First-principles data

According to CCSD(T)//ωB97X-D3(BJ), the gas-phase dissociative electron attachment e⁻ + CuCl(C2Me2) → Cu(C2Me2) + Cl⁻ (C2Me2: 2-butyne) (remark: not checked against measurements) has a thermochemical threshold at 0 K of 1.64 eV.
At the PBE0-D3(BJ)//ωB97X-D3(BJ) level, the gas-phase dissociative ionization e⁻ + HfI(NMe2) → HfI + NMe2⁺ (rearranged) + 2 e⁻ (remark: not checked against measurements) shows a thermochemical threshold at 0 K of 10.03 eV.
At the B2GP-PLYP-D3(BJ)//ωB97X-D3(BJ) level, the gas-phase dissociative ionization e⁻ + Ni(CO)2(NCMe) → Ni(CO)2⁺ + MeCN + 2 e⁻ (NCMe: acetonitrile) (remark: not checked against measurements) shows a thermochemical threshold at 0 K of 10.12 eV.
At the B2GP-PLYP-D3(BJ)//ωB97X-D3(BJ) level, the gas-phase dissociative ionization e⁻ + GaCl2(hmds) → GaCl(hmds)⁺ + Cl + 2 e⁻ (hmds: bis(trimethylsilyl)amido) (remark: not checked against measurements) shows a thermochemical threshold at 0 K of 10.76 eV.
According to ωB97M-V//ωB97X-D3(BJ), the gas-phase dissociative ionization e⁻ + Pt(CO)2(NCMe) → Pt(CO)2 + MeCN⁺ + 2 e⁻ (NCMe: acetonitrile) (remark: not checked against measurements) has a thermochemical threshold at 0 K of 12.29 eV.
According to r²SCAN-D4//ωB97X-D3(BJ), the gas-phase dissociative ionization e⁻ + BMe2(OPh) → BMe(OPh) + CH3⁺ + 2 e⁻ (remark: not checked against measurements) has a thermochemical threshold at 0 K of 14.25 eV.
According to B2GP-PLYP-D3(BJ)//ωB97X-D3(BJ), the dissociative attachment process e + BH2(NiPr2) → H + BH(NiPr2)⁻ in the gas phase (remark: not checked against measurements) has a thermochemical threshold at 0 K of 4.56 eV.
At the r²SCAN-D4//ωB97X-D3(BJ) level, the gas-phase dissociative ionization e⁻ + AsH2(hmds) → AsH2⁺ + hmds + 2 e⁻ (hmds: bis(trimethylsilyl)amido) (remark: not checked against measurements) shows a thermochemical threshold at 0 K of 12.31 eV.